We ran r2SCAN shifted to the HSE06 gap on CsH3P2O7·H2O [P-1] and found that its refractive index at 589 nm (at 39° from a) is 1.50, its refractive index at 589 nm (at 33° from b) is 1.53 and its refractive index at 589 nm (at 50° from c) is 1.54.
When KGdCoO3 [Cmcm] is calculated with HSE06 hybrid DFT, the sizes of the largest moments within atomic spheres (Gd) is 6.87 μB, the sizes of the largest moments within atomic spheres (Co) is 2.41 μB and the sizes of the largest moments within atomic spheres (O) is 0.13 μB.
When Ni(NH2SO3)2·4H2O [P-1] is calculated with r2SCAN+U+rVV10, the energy above hull is 60 meV/atom and the density is 2.26 g/cm³.
We ran GW (G0W0 from r2SCAN) on RhSiTe [P21/c] and found that its quasiparticle weight at valence top is 0.76 and its quasiparticle weight at conduction bottom is 0.76.
We ran r2SCAN+U on 6H-Ba3FeIr2O9 and found that its shear modulus is 58.8 GPa, its Young's modulus is 154 GPa, its Poisson ratio is 0.31, its density is 8.13 g/cm³, its hydrostatic bulk modulus is 138 GPa and its universal anisotropy index is 0.32.
We ran r2SCAN meta-GGA on TaRhIr [P63/mmc] (remark: metallic, and in good metals electrons carry most of the heat) and found that its bulk over shear modulus is 2.71, its longitudinal sound speed is 5.05 km/s, its transverse sound speed is 2.51 km/s, its mean sound speed is 2.82 km/s, its Debye temperature is 339 K and its minimum lattice thermal conductivity is 0.91 W/(m K).
We ran r2SCAN meta-GGA on MgHf2Rh2 [P4/mbm] and found that its states at Fermi level with spin-orbit coupling is 0.59 per eV per atom and its cohesive energy with spin-orbit coupling is 5.55 eV/atom.
When HfNb2Ga [Cmcm] is calculated with r2SCAN meta-GGA, the volume is 18.4 Å³ per atom.
We ran r2SCAN+U on Sr2MnNbO6 [C2/m] and found that its electrons per atom (filled shells, Mn 3d) is 4.9, its band centre from the valence band top (filled shells, Mn 3d) is -4.16 eV, its electrons per atom (filled shells, Nb 4d) is 2.6, its band centre from the valence band top (filled shells, Nb 4d) is -5.00 eV, its electrons per atom (filled shells, O 2p) is 5.1 and its band centre from the valence band top (filled shells, O 2p) is -3.49 eV.
We ran r2SCAN meta-GGA on CaIr6Al12 [R-3m] and found that its formation energy is -0.76 eV per atom.
We ran HSE06 hybrid DFT on CsLiMnCl6 [P312] and found that its sizes of the largest moments within atomic spheres (Mn) is 3.18 μB.
We ran r2SCAN meta-GGA on lithium bifluoride [R-3m] and found that its electron density of states mass is 0.75 m_e, its effective density of conduction states at 300 K is 1.6e+19 per cm³, its distance to the next conduction band is 4.84 eV, its hole mass is 4.5 m_e, its hole density of states mass is 14 m_e and its effective density of valence states at 300 K is 1.3e+21 per cm³.
We ran r2SCAN meta-GGA on AgTh2(PO4)3 [Cc] and found that its field gradient Vzz (Ag) is 6.55 ×10²¹ V/m² and its field gradient's asymmetry (Ag) is 0.83.
We ran r2SCAN meta-GGA on Ta3Ru5 [Cmmm] and found that its volume is 15.2 Å³ per atom.
We ran r2SCAN meta-GGA on Mn3Pd7 [C2/m] and found that its nearest neighbours (Mn–Pd) is 2.68 Å.
We ran r2SCAN meta-GGA on L12 Cu3Ag [Pm-3m] and found that its reflectance (450 nm) is 56 %, its reflectance (550 nm) is 66 %, its reflectance (633 nm) is 76 % and its reflectance (650 nm) is 80 %.
When SrPuBr6 [R-3] is calculated with r2SCAN+rVV10, the electron density of states mass is 6.3 m_e, the effective density of conduction states at 300 K is 4e+20 per cm³, the distance to the next conduction band of its spin is 0.23 eV, the distance to the conduction bottom of the other spin is 1.18 eV, the hole mass is 3.1 m_e and the hole density of states mass is 2.5 m_e.
When Li3Zn2SbO6 [C2/m] is calculated with r2SCAN meta-GGA, the electrons per atom (filled shells, O 2p) is 5.2 and the band centre from the valence band top (filled shells, O 2p) is -2.55 eV.
We ran r2SCAN meta-GGA on YHfAg4 [P4/mmm] and found that its mean Bader charge (Y) is 1.65 e, its mean Bader charge (Hf) is 1.55 e and its mean Bader charge (Ag) is -0.80 e.
When Co3Rh2Pt2 [C2/m] is calculated with r2SCAN meta-GGA, the nearest neighbours (Co–Pt) is 2.54 Å and the nearest neighbours (Co–Rh) is 2.60 Å.
We ran r2SCAN meta-GGA on Ni9Al2Sb [P4/mmm] and found that its elastic constant (C11) is 299 GPa, its elastic constant (C12) is 145 GPa, its elastic constant (C13) is 152 GPa, its elastic constant (C33) is 280 GPa, its elastic constant (C44) is 128 GPa and its elastic constant (C66) is 128 GPa.
We ran r2SCAN meta-GGA on YRh3 [P63/mmc] and found that its states at the Fermi level per eV per atom of its element (Y 4d) is 0.29 and its states at the Fermi level per eV per atom of its element (Rh 4d) is 0.88.
We ran r2SCAN meta-GGA on Cu2TiGa [F-43m] and found that its nearest neighbours (Cu–Cu) is 2.59 Å, its nearest neighbours (Cu–Ga) is 2.59 Å and its nearest neighbours (Cu–Ti) is 2.59 Å.
We ran r2SCAN meta-GGA on Ru2ZnB [Cmcm] and found that its field gradient Vzz (Ru) is -9.14 ×10²¹ V/m², its field gradient's asymmetry (Ru) is 0.03, its quadrupole coupling size (Ru) is 102 MHz, its highest NQR line (Ru) is 30.5 MHz, its field gradient Vzz (Zn) is -0.72 ×10²¹ V/m² and its field gradient's asymmetry (Zn) is 0.60.